Simulation summary

formula & space group & functional & V/N [Å³/atom] \\
\hline
tetragonal V$_2$HfH$_4$ & I4$_1$/a & PET-OMat-S (machine-learned potential) & 8.2 \\
tetragonal Au$_2$MnLa & P4/mmm & PET-OMat-S (machine-learned potential) & 21.4 \\